DFT results

crystal; system; theory; remark; Bader charge on Ru in the ground state [e]; q_Bader(Ru) with the core hole (hole charge included) [e]
clean Ru(0001) surface; "surface Ru atom (bonded to 9 Ru, and to Ru of the adsorbate; level with the adsorbate-free surface's top heavy atom) beside intact adsorbed RuO4, coverage = 0.99/nm2"; r2SCAN on r2SCAN+rVV10 geometries; "partly dissociated, with a bond stretched by over 18%; at best metastable, as a reacted form is lower"; 0.00; -0.30
bare RuAl(110); "surface Ru atom (bonded to H, 6 Al and 4 Ru, and to C of the adsorbate; 0.1 Å above the adsorbate-free surface's top heavy atom) beside intact adsorbed C2H4, coverage 1.00 per nm²"; r2SCAN on r2SCAN+rVV10 geometries; -; -1.61; -1.46